{"formula": "SiC", "sg": "Imm2", "case": "at 2 GPa", "xc": "r²SCAN", "maximum first-shell bond length around carbon [angstrom]": 1.622, "change in cell volume [%]": -1.011}